Computed values

| formula | space group | system | method | remark | surface formation energy [J m-2] |
|---|---|---|---|---|---|
| Ni2CuAl2 | R3m, #160 | (11-20)-oriented surface, 9.3 Å thick layer | DFT-PBEsol | - | 1.76 |
| SrLa2P | R3m, #160 | (11-20)-oriented surface, 6.1 Å thick layer | HISS | doubtful: it includes the strain energy of another functional's geometry | 0.73 |
| Heusler HfNi2Ga | - | (110)-oriented surface, 8.5 Å thick layer | r2SCAN+rVV10 | doubtful: it includes the strain energy of another functional's geometry | 2.09 |
| FePdSb4 | P21/c, #14 | (001)-oriented surface, 9.6 Å thick layer | DFT-r2SCAN | doubtful: it includes the strain energy of another functional's geometry | 0.50 |
| RhCoPt2 | R-3m, #166 | (11-20)-oriented surface, 9.4 Å thick layer | DFT-HSE06 | doubtful: it includes the strain energy of another functional's geometry | 1.93 |
| Ta2Rh3 | Fdd2, #43 | (100)-oriented surface, 9.4 Å thick layer | DFT-HSE06 | doubtful: it includes the strain energy of another functional's geometry | 2.62 |
| Ti6PtTe2 | P-62m, #189 | (10-10)-oriented surface, 6.2 Å thick layer | r2SCAN+SOC | doubtful: it includes the strain energy of another functional's geometry | 1.28 |
| TiNb2 | I4/mmm, #139 | (001)-oriented surface, 9.6 Å thick layer | MACE-MPA-0 (machine-learned potential) | - | 2.18 |
| Ru4FeIr4 | I4/mmm, #139 | (101)-oriented surface, 3.4 Å thick layer | DFT-HSE06 | doubtful: it includes the strain energy of another functional's geometry | 2.97 |
| Sr2PtIn6 | P-3m1 | (10-10) surface, 17.1 Å film | HSEsol | doubtful: it includes the strain energy of another functional's geometry | 0.62 |
| Mo5Ag | C2/m, #12 | (100)-oriented surface, 7.7 Å thick layer | DFT-PBEsol | - | 2.79 |
| PtPd6Au2 | C2/m | (001) surface, 15.8 Å film | SevenNet-l3i5 (machine-learned potential) | - | 1.10 |